At the r²SCAN level, the (100) surface of CuAsTe (space group Pnma) (remark: on (100), C next to Cu, O to Te) shows a r²SCAN barrier height ΔE‡ for dissociating adsorbed CO2 of 2.69 eV, a ΔE‡_diss from CO2(g) (r²SCAN) of 2.559 eV, an E_ads(dissociated CO2, adjacent fragments, r2SCAN) of 2.33 eV and an energy of the CO2 dissociation transition state with the r2SCAN functional of 2.56 eV.
According to r²SCAN, a Sm4RhCu3(001) slab (space group Pmm2, no. 25) (remark: on the first side of (001), nearest to Cu and Sm) has a r²SCAN barrier height ΔE‡ for dissociating adsorbed CO2 of 0.69 eV.
At the r²SCAN level, a ScFe6Sn6(10-10) slab (space group P6/mmm, no. 191) (remark: on the ScFe2Sn2 side of (10−10), C next to Fe, O to Fe and Sc) shows a r²SCAN barrier height ΔE‡ for dissociating adsorbed CO2 of 0.67 eV.
According to r²SCAN, a CuCdIn4(100) slab (space group P4/mcc, no. 124) (remark: on (100), next to In) has a r²SCAN barrier height ΔE‡ for dissociating adsorbed CO2 of 1.62 eV, a ΔE‡_diss from CO2(g) (r²SCAN) of 1.533 eV and an energy of the CO2 dissociation transition state with the r2SCAN functional of 1.53 eV.